Simulation summary

DFT-r2SCAN gives a (10-10) slab of U4ReOsAl6 in P-3m1, no. 164 (9.0 Å film) (remark: doubtful: it includes the strain energy of another functional's geometry) a surface energy σ of 1.85 J m⁻².

r2SCAN+D3(BJ)-ATM predicts that P substituting for C in CsCuC2 in P42/mmc (1 in 16) has a cell spin magnetic moment of 1 μ_B and a largest atomic spin magnetic moment of 0.262 μ_B.

DFT-HSE06 gives a (10-10) slab of Ca2Mg3Ag in P63/mmc, no. 194 (10.5 Å film) a calculated Eg of 0.00 eV.

vdW-DF gives TiTaCo2Al4 in P4mm, no. 99 a density of states within about 0.4 eV of the Fermi energy of 0.703 states/eV per atom.